| crystal | system | method | remark | result |
|---|---|---|---|---|
| adatom of H on free-standing monolayer WS2 (2H) under 4% biaxial tension | - | DFT-HSE06 | the same atoms are lower as another defect; such sites, shapes and spins missed their lab check | spin magnetic moment per supercell, charge state +1 0.0 Bohr magnetons; minimum H–S distance for defect charge +1 1.35 angstrom; height of the H atom above the outermost atomic plane (q = +1) 1.23 angstrom; Bader (QTAIM) charge of the H atom, q = +1 0.10 e; spin magnetic moment per supercell, charge state -1 0.0 Bohr magnetons; minimum H–S distance for defect charge -1 1.40 angstrom |
| complex of one oxygen vacancy and 2 hydrogen atoms near the a-HfO$_{2}$/a-InGaZn$_{4}$O$_{7}$ interface | 0.9 Å into the amorphous InGaZn4O7 from interface 2 | DFT-HSE06 | one site in one model | net spin moment, q = +1 1 Bohr magnetons; Hirshfeld spin on the main spin-bearing atom, In, q = +1 0.26 Bohr magnetons |